DFT results

With r2SCAN+rVV10, we obtain for Cs2OsO2Cl4 (I4/mmm) a quadrupole coupling size (O) of 5.41 MHz, a highest NQR line (O) of 1.62 MHz, a field gradient Vzz (Cl) of 20.9 ×10²¹ V/m², a field gradient's asymmetry (Cl) of 0.12, a quadrupole coupling size (Cl) of 41.2 MHz and a highest NQR line (Cl) of 20.7 MHz.